crystal  system  theory  remark  barrier to migrate 10 Å from its lowest site [eV]
isolated Al atom dissolved in bond-switching-generated amorphous SiO2 of standard density  net charge +1, mean of the cells  r²SCAN+rVV10 on r²SCAN geometries  not checked against measurements; the glass is a bond-switching model; a lower path may be missing  1.99